r²SCAN + harmonic transition-state theory run on threefold-coordinated Si atom with one dangling bond and three Si neighbours, near the interface between HfO2 and Si(001), 0.7 Å into the Si from interface 2, the lower (001) face of Si against HfO2, total charge -1, reaction: Si-H + H in a bond of the channel → bare Si + H2 (remark: one path at one site in one model; only one step of a longer route, starting from an intermediate; only H's modes are counted; no tunnelling; the same calculation in HSE06 missed its lab check) finished: kinetic isotope effect on the forward rate, hydrogen over deuterium (at 125 °C) = 1.9, kinetic isotope effect on the forward rate, hydrogen over deuterium (at 400 °C) = 1.6
r²SCAN + harmonic transition-state theory run on vacant O site near the boundary between non-crystalline ZrO2 and non-crystalline Al2O3, 5.2 Å into the amorphous Al2O3 from interface 1, total charge 0, reaction: the O vacancy + H2 → 2 H on its cations (remark: one path at one site in one model; only H's modes are counted; no tunnelling; not checked against measurements) finished: kinetic isotope effect on the forward rate, hydrogen over deuterium (at 125 °C) = 2.4, kinetic isotope effect on the forward rate, hydrogen over deuterium (at 400 °C) = 2.1, kinetic isotope effect on the reverse rate, hydrogen over deuterium (at 125 °C) = 2.1, kinetic isotope effect on the reverse rate, hydrogen over deuterium (at 400 °C) = 1.7
r²SCAN + harmonic transition-state theory run on Si dangling bond with one back bond each to Ge, O and Si near the SiO2/Si0.5Ge0.5(001) interface (Si0.5Ge0.5 strained to Si), 0.7 Å into the Si0.5Ge0.5 from interface 2, total charge -1, reaction: Si-H → H in one of that atom's back bonds (remark: one path at one site in one model; a carrier stays in the bands, so the reacting atoms have another charge; only H's modes are counted, with one too many at the saddle; no tunnelling; the same calculation in HSE06 missed its lab check) finished: kinetic isotope effect on the forward rate, hydrogen over deuterium (at 125 °C) = 1.4, kinetic isotope effect on the forward rate, hydrogen over deuterium (at 400 °C) = 1.2
r²SCAN + harmonic transition-state theory run on regular Si-N bond in the near-interface region between nitrided SiO2 and the polar faces of 4H-SiC, 1.2 Å into the 4H-SiC from interface 2, the C face, (000-1), of 4H-SiC against nitrided SiO2, total charge 0, reaction: among the atoms of Si-N + H2O, a step that breaks O-H and forms N-H and Si-O (remark: one path at one site in one model; a more direct path may be much lower; only H's modes are counted; no tunnelling; not checked against measurements) finished: kinetic isotope effect on the forward rate, hydrogen over deuterium (at 125 °C) = 3.9, kinetic isotope effect on the forward rate, hydrogen over deuterium (at 400 °C) = 2.4, kinetic isotope effect on the reverse rate, hydrogen over deuterium (at 125 °C) = 3.7, kinetic isotope effect on the reverse rate, hydrogen over deuterium (at 400 °C) = 2.3
r²SCAN + harmonic transition-state theory run on interface model 3 of SiO2 on Si(001), Si dangling bond (backed by three Si, a model of the Pb1 centre) near the interface, 1.0 Å into the Si from interface 1, total charge -1, reaction: Si-H → H in one of that atom's back bonds (remark: one path at one site in one model; a carrier stays in the bands, so the reacting atoms have another charge; only H's modes are counted, with one too many at the saddle; no tunnelling; the same calculation in HSE06 missed its lab check) finished: kinetic isotope effect on the forward rate, hydrogen over deuterium (at 125 °C) = 1.2, kinetic isotope effect on the forward rate, hydrogen over deuterium (at 400 °C) = 1.1
r²SCAN + harmonic transition-state theory run on Ge_2Si≡Ge• centre near the interface of SiO2 on relaxed Si0.25Ge0.75(001), 0.5 Å into the Si0.25Ge0.75 from interface 2, total charge +1, reaction: Ge-H → bare Ge + H in a nearby bond (remark: one path at one site in one model; more than one step, with one saddle converged; a carrier stays in the bands, so the reacting atoms have another charge; only H's modes are counted; no tunnelling; the same calculation in HSE06 missed its lab check) finished: kinetic isotope effect on the forward rate, hydrogen over deuterium (at 125 °C) = 1.8, kinetic isotope effect on the forward rate, hydrogen over deuterium (at 400 °C) = 1.6, kinetic isotope effect on the reverse rate, hydrogen over deuterium (at 125 °C) = 1.6, kinetic isotope effect on the reverse rate, hydrogen over deuterium (at 400 °C) = 1.5
r²SCAN + harmonic transition-state theory run on O vacancy close to an interface in the HfO2:La/SiO2/Si(001) stack, 0.3 Å into the amorphous SiO2 from interface 3, the second interface of SiO2 with HfO2, total charge 0, reaction: the O vacancy + H2 → 2 H on its cations (remark: one path at one site in one model; only H's modes are counted; no tunnelling; not checked against measurements) finished: kinetic isotope effect on the forward rate, hydrogen over deuterium (at 125 °C) = 2.0, kinetic isotope effect on the forward rate, hydrogen over deuterium (at 400 °C) = 1.9, kinetic isotope effect on the reverse rate, hydrogen over deuterium (at 125 °C) = 1.5, kinetic isotope effect on the reverse rate, hydrogen over deuterium (at 400 °C) = 1.4
r²SCAN + harmonic transition-state theory run on O vacancy near the interface of orthorhombic Hf0.5Zr0.5O2(100) on amorphous Al2O3, 0.8 Å into the orthorhombic Hf0.5Zr0.5O2 from interface 1, total charge +1, reaction: H in the O vacancy → the vacancy + H on a nearby anion (remark: one path at one site in one model; a higher saddle may be missing; only H's modes are counted; no tunnelling; not checked against measurements) finished: kinetic isotope effect on the forward rate, hydrogen over deuterium (at 125 °C) = 0.6, kinetic isotope effect on the forward rate, hydrogen over deuterium (at 400 °C) = 0.9
r²SCAN+rVV10 + harmonic transition-state theory run on S vacancy near the a-Al2O3/monolayer-MoS2 interface, 1.5 Å into the monolayer MoS2 from interface 1, total charge +2, reaction: H in the S vacancy + H on a nearby anion → the vacancy + H2 (remark: one path at one site in one model; only H's modes are counted; no tunnelling; not checked against measurements) finished: kinetic isotope effect on the forward rate, hydrogen over deuterium (at 125 °C) = 0.9, kinetic isotope effect on the forward rate, hydrogen over deuterium (at 400 °C) = 1.0
r²SCAN + harmonic transition-state theory run on V_O near the a-SiO2/β-Ga2O3(-201) interface, 6.1 Å into the β-Ga2O3 from interface 1, total charge +2, reaction: H in the O vacancy + H on a nearby anion → the vacancy + H2 (remark: one path at one site in one model; only H's modes are counted; no tunnelling; not checked against measurements) finished: kinetic isotope effect on the forward rate, hydrogen over deuterium (at 125 °C) = 3.5, kinetic isotope effect on the forward rate, hydrogen over deuterium (at 400 °C) = 2.3, kinetic isotope effect on the reverse rate, hydrogen over deuterium (at 125 °C) = 2.6, kinetic isotope effect on the reverse rate, hydrogen over deuterium (at 400 °C) = 2.2
r²SCAN + harmonic transition-state theory run on regular O atom near the interface of amorphous SiO2 on rutile SnO2(101), 0.3 Å into the rutile SnO2 from interface 1, total charge +1, reaction: O-H → H on another O, sought towards the channel's middle (remark: one path at one site in one model; the reactants have a lower arrangement; only H's modes are counted; no tunnelling; not checked against measurements) finished: kinetic isotope effect on the forward rate, hydrogen over deuterium (at 125 °C) = 3.8, kinetic isotope effect on the forward rate, hydrogen over deuterium (at 400 °C) = 2.4
r²SCAN + harmonic transition-state theory run on a regular Si-O bond near the interface of HfO2/SiO2 on Si0.75Ge0.25(001) strained to Si, 0.5 Å into the amorphous SiO2 from interface 1, the upper (001) face of Si0.75Ge0.25 against SiO2, total charge 0, reaction: Si-O + HCl → Si-Cl + H-O (remark: one path at one site in one model; only H's modes are counted, with one too many at the saddle; no tunnelling; not checked against measurements) finished: kinetic isotope effect on the forward rate, hydrogen over deuterium (at 125 °C) = 0.8, kinetic isotope effect on the forward rate, hydrogen over deuterium (at 400 °C) = 0.9, kinetic isotope effect on the reverse rate, hydrogen over deuterium (at 125 °C) = 1.5, kinetic isotope effect on the reverse rate, hydrogen over deuterium (at 400 °C) = 1.3
r²SCAN + harmonic transition-state theory run on In dangling bond with two P and one O back bonds near the interface between Al2O3 and In-terminated InP(001), 0.4 Å into the InP from interface 2, the lower cation-terminated (001) face of InP against Al2O3, total charge 0, reaction: In• + HCl → In-Cl + H (remark: one path at one site in one model; the released atom ends up bonded, not free; may include a change elsewhere in the stack; only H's modes are counted; no tunnelling; not checked against measurements) finished: kinetic isotope effect on the forward rate, hydrogen over deuterium (at 125 °C) = 2.7, kinetic isotope effect on the forward rate, hydrogen over deuterium (at 400 °C) = 1.9, kinetic isotope effect on the reverse rate, hydrogen over deuterium (at 125 °C) = 3.4, kinetic isotope effect on the reverse rate, hydrogen over deuterium (at 400 °C) = 2.1
r²SCAN + harmonic transition-state theory run on V_N near the interface of coherently strained Al0.25Ga0.75N on GaN(0001), 6.0 Å into the Al0.25Ga0.75N from interface 1, the Ga face, (0001), of GaN against Al0.25Ga0.75N, total charge +2, reaction: H in the N vacancy → the vacancy + H on a nearby anion (remark: one path at one site in one model; only H's modes are counted; no tunnelling; not checked against measurements) finished: kinetic isotope effect on the forward rate, hydrogen over deuterium (at 125 °C) = 1.2, kinetic isotope effect on the forward rate, hydrogen over deuterium (at 400 °C) = 1.3, kinetic isotope effect on the reverse rate, hydrogen over deuterium (at 125 °C) = 4.1, kinetic isotope effect on the reverse rate, hydrogen over deuterium (at 400 °C) = 2.4
r²SCAN + harmonic transition-state theory run on an O vacancy near the interface of amorphous Hf0.5Zr0.5O2 on amorphous SiO2, 1.2 Å into the amorphous Hf0.5Zr0.5O2 from interface 1, total charge 0, reaction: the O vacancy + H2 → 2 H on its cations (remark: one path at one site in one model; the H2 is bound to the site; the start differs between HSE06 and r2SCAN; only H's modes are counted; no tunnelling; not checked against measurements) finished: kinetic isotope effect on the forward rate, hydrogen over deuterium (at 125 °C) = 2.1, kinetic isotope effect on the forward rate, hydrogen over deuterium (at 400 °C) = 1.9